Calculated properties

Calculations on the reaction RuCp2 → C10H9Ru* + H* (by C-H scission, with the H going to the surface's O; RuCp2 = bis(cyclopentadienyl)ruthenium) on Mo(110)-(2×1)-O (0.5 ML, threefold hollow sites) (1.12 nm² cell, gas at 10 Pa) with transition-state theory on r2SCAN+rVV10 (remark: this method missed its lab check on sticking probabilities; with estimated vibrations) yield a log10 of the prefactor of the reaction from the adsorbed state in s⁻¹ at 250 °C of 12.4 and a log10 of the rate constant from the adsorbed state in s⁻¹ at 250 °C of 7.0.

With transition-state theory on r2SCAN+rVV10, we obtain for the reaction [C8H18O3P]H* + HfCl4 → [C8H18O3P]HfCl3* + HCl at a full inhibitor layer of octylphosphonic acid (bound by OctPO3H2 → PC8H18O3* + ½ H2; 5.4 per nm²) on W (110), bare (1.48 nm² cell, gas at 10 Pa) (remark: not checked against measurements; from a constrained structure, not a true saddle; with estimated vibrations) a log10 of the prefactor of the reaction from the adsorbed state in s⁻¹ at 250 °C of 11.3 and a log10 of the rate constant from the adsorbed state in s⁻¹ at 250 °C of -30.2.

Calculations on the reaction C5H13O2Si* + H2 → C5H14O2Si + H* at a full inhibitor layer of trimethoxy(propyl)silane (bound by Si(nPr)(OMe)3 + H* → SiC5H13O2* + CH4O; 1.8 per nm²) on TiN(111) ending in a complete oxygen layer at the would-be nitrogen sites, with every third O atom bonded to H (1.62 nm² cell, gas at 10 Pa) with transition-state theory on r2SCAN+rVV10 (remark: this method missed its lab check on layers' densities and losses; a lower path may exist; with estimated vibrations) yield a log10 of the prefactor of the reaction from the adsorbed state in s⁻¹ at 250 °C of 10.6 and a log10 of the rate constant from the adsorbed state in s⁻¹ at 250 °C of -17.7.

Calculations on the reaction HfCl4 → HfCl3* + Cl* at a full inhibitor layer of (dimethylamino)trimethylsilane (bound by SiMe3(NMe2) → SiC5H14N* + ½ H2; 2.2 per nm²) on Ru (10-10), bare (0.92 nm² cell, gas at 10 Pa) with transition-state theory on r2SCAN+rVV10 (remark: not checked against measurements; from a constrained structure, not a true saddle; r2SCAN+rVV10's magnetism here may be an artefact; the rate leaves out the wait in a deeper state, so may be far too fast; the top may be a constrained point on the way into the layer; with estimated vibrations) yield a log10 of the prefactor of the reaction from the adsorbed state in s⁻¹ at 250 °C of 13.5 and a log10 of the rate constant from the adsorbed state in s⁻¹ at 250 °C of 8.9.

Calculations on the reaction [C4H9S]* + Hf(NMe2)4 → NMe2* + [C4H9S]Hf(NMe2)3 (Hf(NMe2)4 = tetrakis(dimethylamido)hafnium) at a full inhibitor layer of butanethiol (bound by BuSH → C4H9S* + ½ H2; 5.9 per nm²), less one molecule per cell, on Cu (100), bare (1.01 nm² cell, gas at 10 Pa) with transition-state theory on r2SCAN+rVV10 (remark: not checked against measurements; a surface atom is drawn up, over an unknown barrier; an inhibitor lifts off the surface, over an unknown barrier; from a constrained structure, not a true saddle; the reference layer relaxed to a lower form; with estimated vibrations) yield a log10 of the prefactor of the reaction from the adsorbed state in s⁻¹ at 250 °C of 9.9 and a log10 of the rate constant from the adsorbed state in s⁻¹ at 250 °C of -21.2.

With transition-state theory on r2SCAN+rVV10, we obtain for the reaction O-H* + Hf(NMe2)4 → O-Hf(NMe2)3* + HNMe2 (Hf(NMe2)4 = tetrakis(dimethylamido)hafnium) at a full inhibitor layer of 1,2-ethanedithiol (bound by ethanedithiol + OH* → C2H5S2* + H2O; 3.3 per nm²) on a-HfO2 (6.7 OH/nm²) (1.19 nm² cell, gas at 10 Pa) (remark: not checked against measurements; from a constrained structure, not a true saddle; one patch of a glass that a learned potential made; with estimated vibrations) a log10 of the prefactor of the reaction from the adsorbed state in s⁻¹ at 250 °C of 11.3 and a log10 of the rate constant from the adsorbed state in s⁻¹ at 250 °C of -4.4.

Calculations on the reaction MoO2Br* + H2 → MoHOBr(OH)* on (0001)-oriented AlN (uppermost Al sites ¾ NH2, ¼ NH3) with N-bound MoO2Br left by HBr elimination between MoO2Br2 and a surface N-H group (1.00 nm² cell, gas at 10 Pa) with transition-state theory on r2SCAN+rVV10 (remark: not checked against measurements; the adsorbed and transition states count from slightly different forms of the surface; the polar slab has an unscreened field; the precursor's own reaction is doubtful; the reference surface relaxed to a lower form; with estimated vibrations) yield a log10 of the prefactor of the reaction from the adsorbed state in s⁻¹ at 250 °C of 11.6 and a log10 of the rate constant from the adsorbed state in s⁻¹ at 250 °C of -2.8.

Calculations on the reaction O-[C3H9Si]* + Co(iPr-amd)2 → O-Co(iPr-amd)* + [C3H9Si]iPr-amd (Co(iPr-amd)2 = bis(N,N'-diisopropylacetamidinato)cobalt) at a full inhibitor layer of (dimethylamino)trimethylsilane (bound by SiMe3(NMe2) + H* → SiC3H9* + C2H7N; 2.8 per nm²), less one molecule per cell, on a-SiO2 (4.1 OH/nm²) (1.45 nm² cell, gas at 10 Pa) with transition-state theory on r2SCAN+rVV10 (remark: not checked against measurements; a higher saddle may lie on the way; an unconfirmed saddle; one patch of a glass that a learned potential made; the slab has a lower form; with estimated vibrations) yield a log10 of the prefactor of the reaction from the adsorbed state in s⁻¹ at 250 °C of 11.0 and a log10 of the rate constant from the adsorbed state in s⁻¹ at 250 °C of -20.7.

With transition-state theory on r2SCAN+rVV10, we obtain for the reaction MoOCl4 → MoOCl3* + Cl* (opening one of the surface's Si-Ge bonds) on Si0.5Ge0.5(100):OH,H with OH on Si and H on Ge in each dimer, alternating sides along the row (1.22 nm² cell, gas at 10 Pa) (remark: this method missed its lab check on sticking probabilities; a lower path may exist; an electron probably moves on adsorption; one random arrangement of the alloy; the saddle covers only part of the step; the saddle may be that of another motion; with estimated vibrations) a log10 of the prefactor of the reaction from the adsorbed state in s⁻¹ at 250 °C of 12.1 and a log10 of the rate constant from the adsorbed state in s⁻¹ at 250 °C of 0.0.

With transition-state theory on r2SCAN+rVV10, we obtain for the reaction O-H* + Mo(cht)(CO)3 → O-Mo(CO)3(cht·H)* (Mo(cht)(CO)3 = tricarbonyl(cycloheptatriene)molybdenum) on wurtzite CoO(0001) with 5.7 bridging OH per nm² (a model of cobalt's native oxide) (1.40 nm² cell, gas at 10 Pa) (remark: this method missed its lab check on sticking probabilities; includes a rearrangement of the surface; the adsorbed molecule has a nearly broken bond; with estimated vibrations) a log10 of the prefactor of the reaction from the adsorbed state in s⁻¹ at 250 °C of 10.9 and a log10 of the rate constant from the adsorbed state in s⁻¹ at 250 °C of -0.5.

Calculations on the reaction O-[C5H5N]* + MoO2Cl2 → O-MoOCl2(O[C5H5N])* at a full inhibitor layer of pyridine (bound by pyridine → C5H4N* + H*; 2.0 per nm²), less one molecule per cell, on native oxide of molybdenum, modeled as amorphous MoO3 with 4.1 OH per nm² (1.46 nm² cell, gas at 10 Pa) with transition-state theory on r2SCAN+rVV10 (remark: not checked against measurements; a lower path may exist; a structure isn't fully relaxed; from a constrained structure, not a true saddle; its electronic state is in doubt; one patch of a glass that a learned potential made; with estimated vibrations) yield a log10 of the prefactor of the reaction from the adsorbed state in s⁻¹ at 400 °C of 12.7 and a log10 of the rate constant from the adsorbed state in s⁻¹ at 400 °C of -4.2.

With transition-state theory on r2SCAN+rVV10, we obtain for the reaction Mo(C6H6)* + H2 → MoH(C6H6)* + H* (with that H on an atom that held the fragment) on amorphous WO3 with 4.1 OH per nm² (a model of tungsten's native oxide), carrying the product of Mo(C6H6)2 → Mo(C6H6)* + C6H6 (1.46 nm² cell, gas at 10 Pa) (remark: not checked against measurements; a higher saddle may lie on the way; a lower path may exist; a spin crossing wasn't calculated; its electronic state is in doubt; one patch of a glass that a learned potential made; the precursor's own reaction is doubtful; with estimated vibrations) a log10 of the prefactor of the reaction from the adsorbed state in s⁻¹ at 250 °C of 13.2 and a log10 of the rate constant from the adsorbed state in s⁻¹ at 250 °C of 3.4.

Calculations on the reaction O-[C4H11Si]* + MoO2Cl2 → O-MoOCl2(O[C4H11Si])* at a full inhibitor layer of butylsilane (bound by SiH3(nBu) + H* → SiC4H11* + H2; 2.7 per nm²) on a-Al2O3 (7.2 OH/nm²) (1.11 nm² cell, gas at 10 Pa) with transition-state theory on r2SCAN+rVV10 (remark: not checked against measurements; from a constrained structure, not a true saddle; one patch of a glass that a learned potential made; the slab has a lower form; with estimated vibrations) yield a log10 of the prefactor of the reaction from the adsorbed state in s⁻¹ at 400 °C of 13.2 and a log10 of the rate constant from the adsorbed state in s⁻¹ at 400 °C of 6.9.